Computed values

[r2SCAN+U+rVV10] Co4I3Br3Cl2 in P2, No. 3: largest altermagnetic band splitting = 0.23 eV, mean altermagnetic spin-splitting energy ⟨ΔE⟩ = 0.046 eV, energy by which the lowest altermagnetic ordering is favored over its best non-AM competitor = 5.7 meV per magnetic atom
[r²SCAN] GaCuLaBaO5 in Cc, No. 9: largest altermagnetic band splitting = 0.06 eV, mean altermagnetic spin-splitting energy ⟨ΔE⟩ = 0.006 eV, energy by which the lowest altermagnetic ordering is favored over its best non-AM competitor = 0.1 meV per magnetic atom